DFT results

crystal & space group & case & method & rigidity modulus [GPa] & Young's modulus [GPa] & measured \\
\hline
FeIn$_{2}$AlO$_{6}$ (iron indium aluminum oxide) & Ibca & - & r2SCAN+U & 84 & 218 & - \\
La$_{2}$FeGe$_{4}$ (lanthanum iron germanide) & Amm2 & - & DFT-PBEsol & 48 & 120 & - \\
Cs$_{8}$FN$_{9}$O$_{5}$Se & P1 & - & r2SCAN+rVV10 & 4 & 11 & - \\
intermetallic TaMoMn$_{4}$ & F$\bar{4}$3m & - & DFT-r2SCAN & 90 & 215 & - \\
Ti$_{3}$CoC$_{4}$ (titanium cobalt carbide) & Cmmm & - & DFT-r2SCAN & 177 & 435 & - \\
full-Heusler Co$_{2}$GeTi & - & - & DFT-r2SCAN & 99 & 255 & - \\
Mn4NiSiB2 & I4/mcm & - & DFT-r2SCAN & 110 & 267 & - \\
Ba3SiO & Pnma & - & DFT-r2SCAN & 22 & 56 & - \\
CsN$_{3}$O$_{6}$ & P1 & - & DFT-r2SCAN & 4 & 11 & - \\
antiperovskite La3AlN & Pm-3m & - & DFT-r2SCAN & 45 & 112 & - \\
Na$_{4}$HgNiO$_{3}$ (sodium mercury nickel oxide) & P4/mmm & - & DFT-r2SCAN & 20 & 52 & - \\
Ni3Fe8TeO18 & P3 & - & r2SCAN+U & 87 & 228 & - \\
Co$_{2}$F$_{5}$Li$_{4}$O$_{4}$P & Cmc2$_{1}$ & - & r2SCAN+U & 37 & 94 & - \\
Ti$_{4}$Ni$_{2}$C (titanium nickel carbide) & Fd$\bar{3}$m & - & DFT-r2SCAN & 90 & 233 & - \\
Pt4AsS3 & P-42m & - & DFT-r2SCAN & 25 & 71 & - \\
SbSnTe & P$\bar{3}$m1 & - & r2SCAN+rVV10 & 20 & 48 & - \\
Ni4ErB & P6/mmm & - & DFT-r2SCAN & 86 & 223 & - \\
intermetallic V$_{9}$InSn$_{2}$ & P$\bar{3}$c1 & - & DFT-PBEsol & 15 & 44 & - \\
SrPtH3 & Pm-3m & - & DFT-r2SCAN & 42 & 110 & - \\
PtGe$_{2}$ (platinum germanide) & Fm$\bar{3}$m & non-spin-polarized & DFT-r2SCAN & 11.5 & 33.5 & - \\
rock-salt PbPo & - & - & r2SCAN+rVV10 & 25 & 63 & - \\
Fe$_{2}$Ru$_{3}$Si (iron ruthenium silicide) & P$\bar{3}$m1 & - & DFT-r2SCAN & 134 & 343 & - \\
YCoGe (yttrium cobalt germanide) & P4/nmm & - & DFT-r2SCAN & 56 & 140 & - \\
intermetallic MnIrPt & P4mm & - & DFT-r2SCAN & 124 & 316 & - \\
Mg2Mn2VO5 & Immm & - & r2SCAN+U & 97 & 244 & - \\
Cu3In2Ga3P2S6 & I-43m & - & r2SCAN+rVV10 & 36 & 94 & - \\
high-pressure clinoenstatite (MgSiO3) & C2/c & - & DFT-r2SCAN & 84 & 205 & MgSiO3 (perovskite, Pnma): shear modulus 184.2 GPa (298 K, Voigt-Reuss-Hill average); MgSiO3 (phase not stated): Young's modulus 90 GPa (ceramic) \\
CdTh5Se4 & I4/m & - & r2SCAN+rVV10 & 29 & 80 & - \\
BaSSe$_{2}$Zr & Pnma & - & r2SCAN+rVV10 & 31 & 78 & - \\
Nb$_{4}$MoAs$_{4}$ (niobium molybdenum arsenide) & I4/m & - & DFT-PBEsol & 75 & 188 & - \\
BeW$_{2}$N$_{4}$ (beryllium tungsten nitride) & R3m & - & DFT-r2SCAN & 184 & 463 & - \\
FeVO2(OH)2 & Pm & - & r2SCAN+U & 88 & 220 & - \\